First-principles data

* amorphous InGaZnO4 bearing 6.9 OH groups per square nanometer, surface O atom (bonded to Ga, Zn and In, and to Zr of the adsorbate; 1.9 Å below the adsorbate-free surface's top heavy atom) beside the adsorbed product of the step O-H* + O-ZrCl3* → (O)2ZrCl2* + HCl (earlier: ZrCl4 binds at O-H and loses Cl as HCl), surface coverage 0.86 nm⁻²: r2SCAN on r2SCAN+rVV10 geometries (remark: one small patch, and a learned potential made the glass; the surface is metastable, as it has a lower form; the product may have lower forms) Bader charge of O (ground state) -1.31 e, Bader charge of O (with the core hole, counting its charge) -0.82 e
* solid Cr(C10H9)2 (C10H9 has SMILES Cc1ccc2cccc[c-]12), molecular crystal, space group P21/c, 4 formula units per primitive cell: r2SCAN-D4//rev-vdW-DF2 (remark: the same calculation in rev-vdW-DF2 missed its lab check on differences between like compounds) static sublimation energy (no vibrations) 114.5 kJ/mol, sublimation enthalpy at 298 K (estimated as the static energy minus 2RT) 109.6 kJ/mol, D4 dispersion part of the static sublimation energy 75.8 kJ/mol
* amorphous indium gallium zinc oxide with an atomic ratio of In:Ga:Zn = 2:3:1, In atom (bonded to 6 O at 2.09 to 2.48 Å), undefected host, quenched structure no. 7: LAK on r2SCAN geometries (remark: such values missed their lab check, which had only other elements; a learned potential made the glass) quadrupole coupling C_Q of ¹¹⁵In 120 MHz
* Mo (Im-3m), S on Mo's site at the ⟨100⟩ edge dislocation, Burgers vector ⟨100⟩, line along ⟨011⟩, glide plane (011), one defect per 8.9 Å of line: PBEsol distance from S to its nearest atom (in the bulk) 2.58 Å, Löwdin charge of S (in the bulk) -0.06 e
* bare amorphous Al2O3, surface Al atom (bonded to 4 O, and to N of the adsorbate; 1.2 Å below the adsorbate-free surface's top heavy atom) beside intact adsorbed pyridine, coverage 0.90 per nm²: r2SCAN ΔSCF on r2SCAN+rVV10 geometries (remark: one small patch, and a learned potential made the glass; its calibration, in a metal, may not carry over; a bond of the surface opens) core-level Al 2p3/2 binding energy (from the vacuum level of the adsorbate-free surface, calibrated to one measured line) 80.38 eV
* clean (0001) surface of hexagonal La2O3, O atom (in OH; bonded to H, and to 2 La of the surface; accepting an H bond from O) of reacted H2O2 (split into 2 × OH (on La)), surface coverage 0.83 nm⁻²: HSE06 ΔSCF on r2SCAN+rVV10 geometries (remark: its lab check passed, but had no case like this; the substrate's O line converged slowly; other products may be lower; a little less sure, as it converged slowly) core-level O 1s binding-energy shift (relative to the substrate's own line) 2.03 eV
* Hf(CpH)Cl adsorbed on Hf/N-terminated HfN(100): rev-vdW-DF2 Hf-Cl bond length within the adsorbate 2.50 Å
* bare GaN(10-10), ordered monolayer of the thiol C11H22S (R-SH → RS* + H*, R = undec-10-enyl, H* on a surface anion), 2.43 molecules per nm², 2 per cell: rev-vdW-DF2 (remark: not checked against measurements) reaction energy per molecule (from the uncoated surface and the gas, negative if favourable) -3.45 eV, reaction energy per area (from the uncoated surface and the gas, negative if favourable) -8.4 eV/nm²